Within r²SCAN, HfMoS8Sn2 [C2/m, no. 12] is found to have an average distance from the Mo site to its 6 nearest neighbors of 2.431 angstrom. Within r2SCAN+rVV10, Mo2Te6Ti [C2/m, no. 12] is found to have an average distance from the Mo site to its 6 nearest neighbors of 2.771 angstrom.